Calculated properties

Si(100)-(2×1), with one F on each dimer atom, Cl atom (in Cl2HSi; bonded to Si; one of 2 alike) of reacted SiHCl3 (split into Cl2FHSi (with F from the slab, with no bond to the surface) and Cl (on Si)), coverage 0.85 per nm² by r2SCAN+rVV10 (remark: other products may be lower) => Cl–Si bond length 2.02 Å, z − z(top heavy atom of the adsorbate-free surface) 2.6 Å